Simulation summary

| formula | case | theory | remark | Si 2p3/2 BE (vs. E_vac of the adsorbate-free surface, one-point calibration to experiment) [eV] | binding energy offset of the silicon 2p3/2 photoemission peak from the substrate's own peak [eV] |
|---|---|---|---|---|---|
| unpassivated silicon (100) in the p(2×2) tilted-dimer structure | surface Si atom (bonded to 3 Si, and to W of the adsorbate; 0.3 Å below the adsorbate-free surface's top heavy atom) beside reacted WOCl4 (split into Cl2OW (on Si) and 2 × Cl (on Si)), areal coverage of 0.85 per square nanometer | HSE06 ΔSCF on r2SCAN+rVV10 geometries | its lab check passed, but had no case like this; other products may be lower | 104.44 | 0.15 |